Simulation summary

[PBE0-D4//rev-vdW-DF2] sublimation 1/2 Y2(C4H14NSi2)6(s) → YC12H42N3Si6(g) (C4H14NSi2 has SMILES C[SiH](C)[N-][SiH](C)C), molecular crystal, SG P-1, 2 f.u./primitive cell (remark: the same calculation in rev-vdW-DF2 missed its lab check on differences between like compounds): static sublimation energy without vibrational contributions = 160.5 kJ/mol, solid-to-gas enthalpy change at 298 K = 153.1 kJ/mol
[r2SCAN+rVV10//rev-vdW-DF2] solid In(C17H30N3)(Me)2 (C17H30N3 has SMILES C1CCC(N=C([N-]C2CCCCC2)N2CCCC2)CC1), molecular crystal, space group Pbcn, 4 formula units per primitive cell, hypothetical packing copied from the Al analogue (remark: the same calculation in rev-vdW-DF2 missed its lab check on differences between like compounds; the real compound may be bridged, and far less volatile): static sublimation energy without vibrational contributions = 154.4 kJ/mol, enthalpy of sublimation at 298 K, estimated as the static sublimation energy minus 2RT = 149.4 kJ/mol
[PBE0-D4//rev-vdW-DF2] solid Zn(C12H27N2Si)(Et) (C12H27N2Si has SMILES CC(C)(C)[N-][Si](C)(C)CN1CCCCC1), molecular crystal, SG P-1, 2 f.u./primitive cell (remark: the same calculation in rev-vdW-DF2 missed its lab check on differences between like compounds): static sublimation energy without vibrational contributions = 102.4 kJ/mol, enthalpy of sublimation at 298 K, estimated as the static sublimation energy minus 2RT = 97.4 kJ/mol, D4 dispersion contribution to the static sublimation energy = 115.1 kJ/mol
[PBE0-D4//rev-vdW-DF2] reaction (1/2) Ta2Br10(cr) → TaBr5(g), molecular crystal, SG C2/m, 3 f.u./primitive cell (remark: the same calculation in rev-vdW-DF2 missed its lab check on differences between like compounds): static sublimation energy without vibrational contributions = 100.3 kJ/mol, solid-to-gas enthalpy change at 298 K = 95.4 kJ/mol